alpha-quartz germanium(IV) oxide [P3₁21], substitutional N impurity at the O site adjacent to a substitutional N impurity at the O site, charge +1, spin 1/2, about C1 symmetry, nucleus: Ge with 3 O at 1.72 to 1.75 Å and 1 N at 1.96 Å, 3.04 Å from the atom with the most spin; HSE06 hybrid DFT; ⁷³Ge NQCC (eQV_zz/h) -31.6 MHz; asymmetry of the EFG tensor 0.43; Voronoi atomic spin population ρ 0.009 electrons; integrated s spin density inside the atomic PAW sphere -0.001 electrons; p-projected spin magnetization within the atom's PAW sphere -0.001 electrons; d-projected spin magnetization within the atom's PAW sphere 0.004 electrons